DFT results

| crystal | symmetry | theory | me* [m_0] |
|---|---|---|---|
| O6 Ra2 Sr1 Te1 | Fm-3m | r2SCAN meta-GGA | 0.39 |
| K2NaCo(CN)6 | P21/c | r2SCAN meta-GGA | 33.00 |
| potassium sodium silicide (K₃NaSi₄) | P2₁/c | r2SCAN meta-GGA | 0.82 |
| sodium barium platinum hydride (NaBaPtH₃) | P6₃/mmc | r2SCAN meta-GGA | 0.40 |
| Ca2 O5 Te1 | P2₁/c | r2SCAN meta-GGA | 0.63 |
| As5 Ba8 F1 | I-4 | r2SCAN+rVV10 | 0.51 |
| Br2 Cl1 Tl1 | Pnna | r2SCAN+rVV10 | 0.60 |
| rubidium calcium zirconium selenide (Rb₂CaZrSe₄) | P2/m | r2SCAN+rVV10 | 0.65 |
| sodium cadmium vanadium oxide (NaCdVO₄) | Cmcm | r2SCAN meta-GGA | 3.70 |
| Cl1 K3 O4 | Immm | r2SCAN meta-GGA | 9.70 |
| Bi1 Ca1 Cl1 O2 | P2₁/m | r2SCAN meta-GGA | 0.93 |
| yttrium indium vanadium chloride (YInVCl₆) | P-31c | r2SCAN+U+rVV10 | 2.60 |
| Ag2Cu3F8 | C2/m | r2SCAN meta-GGA | 12.00 |
| As1 Ba2 K1 O1 | P4/mmm | r2SCAN+rVV10 | 0.26 |
| Br1 La6 N3 S4 | Pnma | r2SCAN meta-GGA | 1.90 |
| C₆H₈BrNO | P2₁/c | r2SCAN+rVV10 | 2.50 |